| Crystal | Space group | System | Method | Work function Φ [eV] |
|---|---|---|---|---|
| Y₃Sc₇ | C2/m | (010)-oriented surface, 7.0-Å-thick slab | DFT (PBEsol) | 3.06 |
| Ba₆O₅F | C2/m | (010)-oriented surface, 5.8-Å-thick slab | DFT (r2SCAN) | 1.94 |
| HfNi4P2 | P42/mnm | (001) surface, 8.8 Å film | hybrid DFT (HSE06) | 4.58 |
| Sc₃Ir₂Zn | P4/mmm | (101)-oriented surface, 6.1-Å-thick slab | DFT (PBEsol) | 3.60 |